Simulation summary

Compound & Symmetry & Functional & Result \\
\hline
Sc$_2$LuMg$_3$N$_3$O$_3$ & C2/m, No. 12 & DFT (PBEsol) & volume 10.9 Å³ per atom \\
ZnBaO$_2$ & P4/nmm, No. 129 & DFT-LDA & theoretical band gap 1.89 eV \\